Formula  Symmetry  Method  Longitudinal speed of sound in a polycrystal [km/s]  Transverse speed of sound in a polycrystal [km/s]  Elastic Debye temperature [K]
Ga3AlSbAs3  Pm, No. 6  PBEsol  4.786  2.741  313.9
calcium magnesium cadmium antimonide (Ca2Mg3CdSb4)  Cm, No. 8  PBEsol  4.184  2.428  264.7
zirconium tungsten silicide (Zr3WSi2)  Fmm2, No. 42  PBEsol  6.116  3.605  459.3
Sc6N3SO2  C2/m, No. 12  HSE06  8.941  5.394  771.8
MnNiGa intermetallic  I4mm, No. 107  PBEsol  5.381  2.832  413.3
Ba5SrS2Se4  C2/m, No. 12  HISS  4.055  2.340  238.2
AlInP2  Cm  r²SCAN  6.029  3.351  391.0
MgSc2InN  P4/mmm  PBEsol  6.609  4.082  522.5
ZrScInAl intermetallic  I4/mmm, No. 139  HSE06  5.407  3.136  378.0
Ca2Ga3Al intermetallic  Cm, No. 8  PBEsol  4.985  2.960  354.8
sodium potassium mercury telluride (NaKHgTe)  F-43m, No. 216  PET-OMat-S (machine-learned potential)  2.232  1.081  113.0
CdZnSi2Sb2P2  C2, No. 5  PBEsol  4.857  2.677  308.9
ZrTaW2Si2  Fmm2  PBEsol  5.540  3.047  404.9
Hg3Al3S3I2Br  P31m, No. 157  r²SCAN  2.479  1.386  148.3
La4S2TeSeH4  C2/m, No. 12  PBEsol  4.927  2.924  362.3
BaSrH3Br  C2/m, No. 12  PBEsol  3.771  2.159  267.6
PdPt7In4  P-1  PBEsol  4.102  1.904  251.4
indium gallium nitride (In2Ga3N5)  Imm2, No. 44  r²SCAN  6.535  3.572  505.2
TiAgCu4 intermetallic  F-43m, No. 216  EAM (force field)  4.639  2.395  332.3
Nb6PdRh intermetallic  Pm-3, No. 200  r²SCAN  5.841  2.997  387.5
Mg2Hg4Se3S3  P1, No. 1  PBEsol  3.419  1.541  174.6
WNi3MgZn  I4/mmm  PBEsol  5.255  2.887  412.3
HfNb3CN3  Pm-3m, No. 221  PET-OMAD-S (machine-learned potential)  7.063  4.008  599.8
MgYCu2 intermetallic  Fm-3m, No. 225  PET-OMAD-S (machine-learned potential)  4.348  2.110  270.9
ZrTa2W3 intermetallic  P2/m, No. 10  PBEsol  4.379  1.966  257.0
SrLaAuIn intermetallic  F-43m, No. 216  PET-MAD-S 1.6 (machine-learned potential)  3.121  1.552  168.9
Ba4Se3SI4  C2, No. 5  PBEsol  2.616  1.356  135.7
ruthenium hafnium silicide (Ru4Hf3Si)  Im-3m, No. 229  r²SCAN  5.473  3.044  403.8
Ag4Zn2Si2Se3S5  P1, No. 1  r²SCAN  4.289  2.011  240.3
ZrTa5 intermetallic  Cmmm, No. 65  PBEsol  4.104  1.921  244.4
calcium magnesium cadmium antimonide (CaMgCdSb2)  Cm, No. 8  PBEsol  3.943  2.253  246.1
Ti8CN  Fm-3m  HSE06  7.564  3.996  544.9